Calculated properties

cubic indium aluminum arsenide In₃AlAs₄ (space group P4̄3m), substitutional silicon impurity at the arsenic site (SiAs), ordered alloy by DD-RSH-CAM (remark: this method missed its lab check) -> highest stable charge state 0.00 e, lowest stable net charge -1 e
organosilicate glass (SiCOH) with CH3/Si = 1 (Si₂₂C₂₂O₃₃H₆₆ model), one CH4 molecule, at rest in the lowest-energy site of one cell, centered 2.64 Å from the nearest atom of the pristine glass, shortest H–H contact 2.31 Å by r²SCAN+rVV10 (remark: the glass is a bond-switching model) -> 7th highest harmonic frequency from the guest-only partial Hessian 1330 1/cm, 8th highest harmonic frequency from the guest-only partial Hessian 1310 1/cm, 9th highest harmonic frequency from the guest-only partial Hessian 1310 1/cm, 10th highest harmonic frequency from the guest-only partial Hessian 260 1/cm, 11th highest harmonic frequency from the guest-only partial Hessian 220 1/cm, 12th highest harmonic frequency from the guest-only partial Hessian 160 1/cm
cubic BN (boron nitride) (space group F4̄3m), substitutional carbon impurity at the boron site (CB), charge 0, spin 1/2, about C3v symmetry, nucleus: B with 4 N at 1.49 to 1.58 Å, 2.82 Å from the atom with the most spin, mean of 3 alike by DD-PBE0 on HSE06 geometries (remark: this charge is never the stable one) -> ¹¹B Fermi contact term A_iso -6.37 MHz, b(¹¹B) (A∥ = a + 2b) 1.19 MHz, boron-11 quadrupole coupling constant (QCC) -0.83 MHz, Voronoi spin population of the atom 0.003 electrons
monoclinic hafnium dioxide (space group P2₁/c), substitutional fluorine impurity at the oxygen site (FO), most stable configuration of each charge state by HSE (remark: not checked against measurements) -> relaxation volume of the defect with charge -1, electron chemical potential at the VBM 4.2 Å³, relaxation volume (charge state -1, electron reservoir at the CBM) 4.1 Å³, slope of defect formation energy vs. (001) biaxial tensile strain, charge state -1, Fermi level at VBM -110 meV/%, slope of defect formation energy vs. tensile strain, uniaxial stress along [100], charge -1, Fermi level at the valence band edge -88 meV/%
Ti substituting for one Si atom at a depth of 4.2 Å in Si-terminated RhSi(011) (MnP structure), unit cell with b < a < c by rev-vdW-DF2 (remark: this method missed its lab check on pure metals) -> ΔE_sub (Ti from Ti(s), Si to Si(s)) 1.06 eV
Σ59 (553)[1-10] symmetric tilt grain boundary in fluorite CoSi2 by r²SCAN + Landauer transport (remark: this method missed its lab check on pure metals' clean boundaries; a lower structure may exist) -> specific resistance (resistance × area) 3.51 fΩ m², average reflection probability R 74.1 %, Landauer conductance per unit area 0.2112 ×10¹⁵ S/m²
hexagonal HfBe₂ intermetallic (space group P6/mmm), geometry optimized at the r²SCAN level by r²SCAN+SOC (remark: the lattice has imaginary phonons at 295 K in one or more functionals) -> (ρ₀λ)_a, constant mean free path 10.7 ×10⁻¹⁶ Ω m², (ρ₀λ)_c, constant mean free path 7.00 ×10⁻¹⁶ Ω m², resistivity × mean free path (constant MFP, based on direction-averaged conductivity) 9.10 ×10⁻¹⁶ Ω m²
gas-phase reaction SiCl3(OiPr) → SiCl3(OH) + propene by transition-state theory on ωB97M(2)//PBE0-D3(BJ) (remark: not checked against measurements) -> log10 of the high-pressure-limit unimolecular rate constant k∞ in s⁻¹ at 200 °C -11.2, log10 of the high-pressure-limit unimolecular rate constant k∞ in s⁻¹ at 300 °C -6.8, log10 of the high-pressure-limit unimolecular rate constant k∞ in s⁻¹ at 400 °C -3.7
w-CoO(0001) with a bridging OH density of 5.7 × 10¹⁴ cm⁻² (Co native oxide model), MoO2Cl2 adsorbed on a full inhibitor layer of acetic acid (bound by AcOH + OH* → C2H3O2* + H2O; 5.7 per nm²), less one molecule per cell,, 1.40 nm² surface unit cell by HSE06-D3(BJ)//r²SCAN+rVV10 (remark: not checked against measurements; includes a rearrangement of the surface) -> adsorption energy for molecular (undissociated) adsorption, negative if favorable -1.77 eV
Mo(CO)₂(NO)* → Mo(CO)(NO)* + CO* on Mo(110) by RPBE//rev-vdW-DF2 (remark: the barrier may be far too high, as the path may not begin at the reactant's lowest pose) -> activation energy from the adsorbed reactant 0.40 eV
short-circuited Ru(0001)/wurtzite GaN(0001)/Ru(0001) capacitor, 8 cation planes thick, hcp Ru strained to fit the film, abrupt single-domain model by PBEsol in Quantum ESPRESSO on r²SCAN+rVV10 geometries (remark: not checked against measurements) -> normal component of the electric field within the film (negative if directed against the polarisation) 2.9 MV/cm
cubic RuAl (ruthenium monoaluminide) (space group Pm3̄m), freestanding 1.04 nm (100) film, ordered array of 5.6 oxygen adatoms per nm² on the upper face of 7 atomic layers ending in aluminum on both sides by RPBE on rescaled r²SCAN geometries -> density of states at the Fermi energy per conductor atom 0.535 states/(eV atom)
gaseous C2F3Br, name: bromotrifluoroethylene by PBE0-D3(BJ)//ωB97X-D3(BJ) (remark: not checked against measurements) -> EA_ad 0.66 eV, first VDE of the corresponding monoanion 3.01 eV
Ga-site-doped InGaZnO₄ (R3m, Hf/(Hf + Ga) = 4 at.%, N_Hf = 4.9×10²⁰ cm⁻³), crystal with separate Ga and Zn layers, periodically repeated neutral dopants, lattice parameters fixed at the undoped r2SCAN values by r²SCAN (remark: not checked against measurements) -> mean linear eigenstrain of the cell 0.208 %, strain along the c axis if the cell were allowed to relax 0.201 %, relative change in lattice parameter perpendicular to c at zero stress 0.212 %, relative change in lattice parameter per unit dopant concentration 4.24 Å³, calculated band gap change due to dopant-induced lattice strain alone -0.024 eV
H interstitial near the amorphous Al₂O₃/amorphous InGa₃Zn₂O₈ interface, host a-Al₂O₃, depth from interface 1: 1.9 Å, bonded neighbors: 1 O at q = +1, 1 Ga at q = -1 by r²SCAN (remark: one site in one model; shallow levels aren't counted) -> charge state stable throughout the band gap of amorphous InGa₃Zn₂O₈ 1 e
cubic Rh (metallic rhodium) (space group Fm3̄m), interstitial B at the dislocation whose line lies at 60° to its 1/2⟨110⟩ Burgers vector, b = 1/2⟨110⟩, ξ ∥ ⟨110⟩, (111) glide plane, defect repeated periodically every 8.0 Å along the line by r²SCAN on PBEsol geometries (remark: this method missed its lab check in other metals) -> Eb to the dislocation, positive if attractive 0.76 eV